First-principles data

crystal; space group; case; method; remark; formation enthalpy [eV]
tetragonal SrNb5O8; P4/m; neutral vacant O site (site 2 of 2), relative to the pure elements, supercell of 28 atoms; HSE06; doubtful: it includes the strain energy of another functional's geometry; 5.71
tetragonal MgMo4Ir5; P4/mmm; neutral vacant Mo site (site 2 of 2), relative to the pure elements, supercell of 40 atoms; PBEsol; -; 3.36
RhCoAl2; Fm-3m; neutral Rh-on-Al antisite, 32-atom cell, from the pure elements; r²SCAN+rVV10; -; 2.79
rhombohedral Mg4ZrNb3N8; R-3m; neutral N self-interstitial, relative to the pure elements, supercell of 32 atoms; mBEEF; doubtful: it includes the strain energy of another functional's geometry; 3.21
trigonal Cd4Zn2Se5Te; P3m1; neutral antisite Cd on the Zn sublattice (next to 4 Se), relative to the pure elements, supercell of 36 atoms; PET-OMat-S (machine-learned potential); -; -0.05
tetragonal LaZnRhGe2; I-4m2; neutral vacant Rh site, relative to the pure elements, supercell of 25 atoms; r²SCAN; -; 1.23
orthorhombic ordered CdS0.875Se0.125; Pmm2; neutral Cd self-interstitial, relative to the pure elements, supercell of 32 atoms; r²SCAN+D3(BJ)-ATM; -; 2.89
Ti3TaRu4; P4/mmm; neutral Ta vacancy, 32-atom cell, from the pure elements; PET-OMAD-S (machine-learned potential); -; 1.81